Calculated properties

1. amorphous TiSi2O6, one CO molecule, at one cell's lowest site, centred 2.5 Å from the nearest atom of the undisturbed glass, closest contact C to Ti 2.41 Å, at rest: r2SCAN+rVV10 (remark: a learned potential made the glass; bonds of the glass change; counted from a lower form of the glass) q_Bader(molecule) 0.01 e, separation of the bonded atoms in the molecule 1.132 angstrom, maximum displacement magnitude among the glass matrix atoms 0.65 angstrom, host strain energy 0.18 eV
2. amorphous As2Se3, one CO molecule, at one cell's bottleneck, centred 2.17 Å from the nearest atom of the undisturbed glass, closest contact C to Se 3.07 Å, at the transition state: r2SCAN+rVV10 (remark: a learned potential made the glass) q_Bader(molecule) -0.08 e, separation of the bonded atoms in the molecule 1.140 angstrom, maximum displacement magnitude among the glass matrix atoms 2.27 angstrom, host strain energy 0.54 eV
3. Ta₃N₅ (amorphous), one N2 molecule, at one cell's lowest site, centred 2.54 Å from the nearest atom of the undisturbed glass, closest contact N to Ta 2.33 Å, at rest: r2SCAN+rVV10 (remark: a learned potential made the glass; bonds of the glass change; for the intact gas, which may also react with the glass) q_Bader(molecule) -0.18 e, separation of the bonded atoms in the molecule 1.118 angstrom, maximum displacement magnitude among the glass matrix atoms 0.41 angstrom, host strain energy 0.43 eV
4. Na₂Si₂O₅ (amorphous), one H2O molecule, at one cell's lowest site, centred 2.28 Å from the nearest atom of the undisturbed glass, closest contact H to O 1.58 Å, at rest: r2SCAN+rVV10 (remark: a learned potential made the glass; bonds of the glass change; for the intact gas, which may also react with the glass) q_Bader(molecule) -0.08 e, maximum bond length in the molecule 1.009 angstrom, maximum displacement magnitude among the glass matrix atoms 0.90 angstrom, host strain energy 0.51 eV
5. GeSe₂ (amorphous), one Cl2 molecule, at one cell's lowest site, centred 3.47 Å from the nearest atom of the undisturbed glass, closest contact Cl to Se 2.85 Å, at rest: r2SCAN+rVV10 (remark: a learned potential made the glass; for the intact gas, which may also react with the glass) q_Bader(molecule) -0.22 e, separation of the bonded atoms in the molecule 2.067 angstrom, maximum displacement magnitude among the glass matrix atoms 0.20 angstrom, host strain energy 0.06 eV
6. amorphous SiOₓ with x = 1.75 (modelled as Si40O70), one NH3 molecule, at one cell's bottleneck, in a ring of 10 Si and 9 O atoms, centred 1.86 Å from the nearest atom of the undisturbed glass, closest contact H to O 2.09 Å, at the transition state: r2SCAN+rVV10 (remark: the glass is a bond-switching model; a lower path may be missing) q_Bader(molecule) 0.07 e, maximum bond length in the molecule 1.022 angstrom, maximum displacement magnitude among the glass matrix atoms 0.68 angstrom, host strain energy 1.40 eV
7. Hf₂Si₂O₅N₂ (amorphous), one triplet O2 molecule, at one cell's lowest site, centred 2.35 Å from the nearest atom of the undisturbed glass, closest contact O to Hf 2.07 Å, at rest: r2SCAN+rVV10 (remark: a learned potential made the glass; the search can miss sites where the gas takes an electron or reacts; the gas is partly an ion, which semilocal DFT favours; some of the gas's spin passes to the glass) q_Bader(molecule) -0.90 e, molecular spin moment ratio μ_mol/μ_free 0.41, separation of the bonded atoms in the molecule 1.338 angstrom, maximum displacement magnitude among the glass matrix atoms 0.42 angstrom, host strain energy 1.36 eV
8. TiO₂ (amorphous), one triplet O2 molecule, at one cell's lowest site, centred 1.99 Å from the nearest atom of the undisturbed glass, closest contact O to O 2.39 Å, at rest: r2SCAN+rVV10 (remark: a learned potential made the glass; the search can miss sites where the gas takes an electron or reacts) q_Bader(molecule) -0.08 e, molecular spin moment ratio μ_mol/μ_free 0.94, separation of the bonded atoms in the molecule 1.224 angstrom, maximum displacement magnitude among the glass matrix atoms 0.49 angstrom, host strain energy 0.42 eV
9. HfAl₂O₅ (amorphous), one triplet O2 molecule, at one cell's lowest site, centred 2.19 Å from the nearest atom of the undisturbed glass, closest contact O to O 2.51 Å, at rest: r2SCAN+rVV10 (remark: a learned potential made the glass; the search can miss sites where the gas takes an electron or reacts) q_Bader(molecule) -0.12 e, molecular spin moment ratio μ_mol/μ_free 0.95, separation of the bonded atoms in the molecule 1.225 angstrom, maximum displacement magnitude among the glass matrix atoms 0.36 angstrom, host strain energy 0.28 eV
10. MgSiO₃ (amorphous), one N2 molecule, at one cell's bottleneck, centred 1.22 Å from the nearest atom of the undisturbed glass, closest contact N to Mg 2.15 Å, at the transition state: r2SCAN+rVV10 (remark: a learned potential made the glass; bonds of the glass change; counted from a lower form of the glass) q_Bader(molecule) -0.25 e, separation of the bonded atoms in the molecule 1.120 angstrom, maximum displacement magnitude among the glass matrix atoms 1.26 angstrom, host strain energy 1.38 eV
11. MgAl₂O₄ (amorphous), one H2 molecule, at one cell's lowest site, centred 2.37 Å from the nearest atom of the undisturbed glass, closest contact H to O 2.31 Å, at rest: r2SCAN+rVV10 (remark: a learned potential made the glass) q_Bader(molecule) -0.03 e, separation of the bonded atoms in the molecule 0.746 angstrom, maximum displacement magnitude among the glass matrix atoms 0.13 angstrom, host strain energy 0.06 eV
12. amorphous Sc2O3, one N2 molecule, at one cell's lowest site, centred 1.29 Å from the nearest atom of the undisturbed glass, closest contact N to Sc 2.36 Å, at rest: r2SCAN+rVV10 (remark: a learned potential made the glass; bonds of the glass change; for the intact gas, which may also react with the glass) q_Bader(molecule) -0.18 e, separation of the bonded atoms in the molecule 1.118 angstrom, maximum displacement magnitude among the glass matrix atoms 2.45 angstrom, host strain energy 1.04 eV, residual strain energy E_strain after removing the gas 0.66 eV